{"compound": "an N vacancy with added 2 H near the interface of Si3N4 on Si(001)", "system": "0.1 Å into the Si from interface 1", "method": "HSE06 hybrid DFT", "remark": "one site in one model; this method missed its lab check", "(+1/0) charge transition level above the Si VBM [eV]": 0.49}
{"compound": "a Si vacancy near the interface of SiO2 on Si(110)", "system": "8.6 Å into the Si from interface 1, at a site bonded to 4 Si", "method": "TASK", "remark": "one site in one model; the same calculation in HSE06 missed its lab check", "(0/-1) charge transition level above the Si VBM [eV]": 0.60, "(-1/-2) charge transition level above the Si VBM [eV]": 0.71}
{"compound": "near-interfacial nitrogen vacancy in the Si4O5N2/Si(001) system", "system": "interface 1, depth 1.7 Å into a-Si4O5N2, 3 silicon neighbors", "method": "r2SCAN meta-GGA", "remark": "one site in one model; a metastable level in HSE06; a lower state of another sort isn't counted; not converged with the cell's size; the same calculation in HSE06 missed its lab check", "(0/-1) charge transition level above the Si VBM [eV]": 0.04}
{"compound": "Si dangling bond (backed by two Si and one O) with P in place of the Si near the interface of La-doped HfO2/SiO2 on Si(001)", "system": "in the silicon layer, 0.4 Å away from interface 4 with SiO2, bottom (001) face", "method": "HISS", "remark": "one site in one model; one charge is only metastable; the same calculation in HSE06 missed its lab check", "(0/-2) charge transition level above the Si VBM [eV]": 2.43}